Computed values

With r2SCAN-L, we obtain for tetragonal BaPtCdGa₂ (space group I4̄m2) (-1.5% uniaxial strain along [110]) a density of states within about 0.2 eV of the Fermi level of 0.642 states/eV per atom.